Simulation summary

Si-doped t-HfO₂ (P42/nmc, 6.25% Si on cation sites), σ = 0, single SQS configuration, Hf₃₀Si₂O₆₄
functional: r²SCAN+rVV10
remark: not checked against measurements; the tetragonal cell is distorted, and is tetragonal only on average
calculated band gap (counting any defect levels): 5.05 eV

180°-twisted heterobilayer of PtSe₂ atop ZrS₂ with the stacking sequence AbC AcB, atomic planes listed from the bottom, A/B/C for anions, layers strained to share one in-plane unit cell
functional: rev-vdW-DF2 with spin-orbit coupling
remark: not checked against measurements
calculated band gap: 0.18 eV

ZrO₂ (Pca2₁), (001) film, +1% biaxial strain, homogeneous switching via Pbcm with O crossing the cation planes
functional: HSE06 on r²SCAN+rVV10 geometries
calculated band gap (at the transition state): 5.38 eV

tetragonal (P42/nmc) HfO₂ co-doped with Al on 6.25% and Si on 3.12% of the cation sites, with compensating vacancies on 1.56% of the O sites, σ = 0, single SQS configuration, Hf₂₉Al₂SiO₆₃
functional: PBEsol
remark: not checked against measurements; the tetragonal cell is distorted, and is tetragonal only on average
calculated band gap (counting any defect levels): 4.26 eV

Zn-doped rocksalt Al₀.₆₇Sc₀.₃₃N with 6.25% cation substitution and charge-compensating vacancies on 2.08% of the nitrogen sites, σ = 0, single SQS configuration, Al₂₉Sc₁₆Zn₃N₄₇
functional: r²SCAN
remark: the same calculation in HSE06 missed its lab check
calculated band gap (counting any defect levels): 1.24 eV

perovskite-type SrTiO₃ in which barium replaces 1 of the strontium atoms in 4 formula units, (001) film at -1% biaxial strain, space group Cmm2
functional: LDA
remark: not checked against measurements; for one orientation of the dopants
calculated band gap: 1.93 eV

wurtzite-structure AlN containing 4.17 at.% beryllium and 4.17 at.% silicon relative to total cations, σ = 0, single SQS configuration, Al₄₄Be₂Si₂N₄₈
functional: HSE06
remark: this method missed its lab check
calculated band gap (counting any defect levels): 5.52 eV

anatase TiO2 with 1 In for Ti and 1 Sb for Ti in 8 formula units, lowest arrangement found, stress-free, space group P1
functional: DD-PBE0 on r²SCAN+rVV10 geometries
remark: not checked against measurements
calculated band gap: 3.82 eV